compound & case & method & PE gain (t = 112.3 fs) [eV] & PE gain (t = 136.3 fs) [eV] & PE gain (t = 161.8 fs) [eV] & PE gain (t = 193.3 fs) [eV] & PE gain (t = 232.3 fs) [eV] & PE gain (t = 269.8 fs) [eV] \\
\hline
HCl-modified monoclinic HfO$_2$($\bar{1}$11) (0.8 HCl/nm², starting from the bare surface) & recoil ejection of HfCl from the surface, kick along the outward normal to the group HfCl as a whole with ligands that it shared with its neighbours, which has 6 Hf-O and 2 Cl-Hf bonds to the surface and whose Hf lies 1.82 Å below the highest atom, 1.31 nm² cell at 0 K, one trajectory after a recoil of 22.91 eV & r2SCAN molecular dynamics & 12.37 & 14.11 & 15.11 & 16.74 & 17.17 & 15.54 \\